Simulation summary

Crystal & Space group & Case & Method & Remark & Result \\
\hline
Ba-Sr-Ca-Zn compound Ba$_6$SrCa$_2$Zn$_3$ & Cmm2, orthorhombic & - & GGA-PBEsol & doubtful: it relaxed to a cell whose proportions differ from the given one's by over 8% & bulk modulus 15 GPa \\
LaBa$_2$AsO$_6$ & C2/m, monoclinic & - & MACE-MPA-0 (machine-learned potential) & - & lowest optical phonon at the zone centre (negative if imaginary) 71.09 cm⁻¹ \\
WNbC & P-3m1 & - & PET-MAD-S 1.6 (machine-learned potential) & - & formation energy -0.33 eV/atom \\
Cd2HgSe3 & Cc & +1.5% biaxial strain in the (001) plane, other dimensions held & r²SCAN & - & mean distance to the nearest neighbour 2.681 Å; shortest distance from Hg to its first shell of neighbours 2.699 Å; longest distance from Hg to its first shell of neighbours 2.709 Å \\